Calculated properties

1. RuZn5 [P-62m]: DFT-r2SCAN shear modulus 39 GPa, Young's modulus 106 GPa
2. MoCr5 [No. 65]: DFT-r2SCAN shear modulus 117 GPa, Young's modulus 268 GPa